DFT results

formula  space group  case  theory  remark  result
Y2C electride  R-3m  -  SOGGA  -  DOS near E$_F$ (about ±0.2 eV) 0.913 states/eV per atom; average Fermi velocity 2.257 10⁵ m/s
CdMoN2  P63mc  on the lattice of ZnMoN2  PET-OMat-S (machine-learned potential)  -  lowest optical-branch frequency at the BZ center (negative for an imaginary mode) -60.56 cm^-1
Mg$_2$La  Fd$\bar{3}$m  constrained to the Mg$_2$Y lattice  SevenNet-l3i5 (machine-learned potential)  without LO-TO splitting  maximum zone-center phonon frequency (no LO-TO splitting) 313 cm^-1
NbIrZn  P-62m  -  PET-OMat-S (machine-learned potential)  -  E$_{form}$ -0.40 eV atom⁻¹
PbSi5C2  Amm2  -  HSE06  -  B$_0$ 104 GPa
CuAl2-type Ta$_2$Ni  -  (100)-plane biaxial strain: -1%  PBEsol  -  lowest optical-branch frequency at the BZ center (negative for an imaginary mode) 79.62 cm^-1
Fe$_2$Co  Fd$\bar{3}$m  constrained to the Fe$_2$Pd lattice  EAM (force field)  -  lowest optical-branch frequency at the BZ center (negative for an imaginary mode) -40.79 cm^-1
NbO  Pm-3m  +2% biaxial strain in the (110) plane  PBEsol+DMFT  -  maximum long-time d-shell magnetic moment in the paramagnetic phase 0.141 μ_B; largest instantaneous d-shell magnetic moment 1.589 μ_B; quasiparticle mass renormalisation 1.144
Hf$_2$Cr$_3$Pt  R$\bar{3}$m  -  PBEsol  -  B$_0$ 217 GPa
Ba2SeS2  C2/m  -  HSE06  -  calculated VBM–CBM gap 2.45 eV
NbRu$_3$B  Pm$\bar{3}$m  -  HISS+SOC  without LO-TO splitting  maximum zone-center phonon frequency (no LO-TO splitting) 705 cm^-1
Si$_2$N$_2$O  Cmc2$_1$  (100)-plane biaxial strain: +1.6%  r2SCAN  -  lowest optical-branch frequency at the BZ center (negative for an imaginary mode) 164.0 cm^-1; mean phonon thermal conductivity κ$_{ph}$ at a temperature of 300 K 87.34 W m⁻¹ K⁻¹; average lattice thermal conductivity of the isotopically pure crystal at room temperature 88.86 W m⁻¹ K⁻¹
Na$_2$H$_4$O$_2$BrI  Pmm2  -  PBEsol  doubtful  hole effective mass (harmonic mean over directions) 0.988 m₀
TaF$_4$  I4/mmm  (001)-plane biaxial strain: -1%  r2SCAN+D3(BJ)  -  calculated VBM–CBM gap 0.00 eV
InAlP$_2$  I$\bar{4}$2d  (001)-plane biaxial strain: +3%  LDA  without LO-TO splitting  maximum zone-center phonon frequency (no LO-TO splitting) 426 cm^-1
PbCdSe$_2$  R3m  -  HISS+SOC  -  effective mass of electrons 0.57 m₀